Calculated properties

Mg8ZnN6 in P63/mcm, no. 193, Zn-site Li (Li_Zn)
functional: the study of a defect (r2SCAN, against HSE06's band edges)
defect formation energy E_f (EF at midgap, most favorable chemical potentials): 1.81 eV

MgCdSi2As4 in I-4, no. 82, Cd-site In (In_Cd)
functional: the study of a defect (r2SCAN, against HSE06's band edges)
defect formation energy E_f (EF at midgap, most favorable chemical potentials): 0.36 eV
defect formation energy at mid-gap on the lowest-energy site under the most favorable growth conditions: 0.36 eV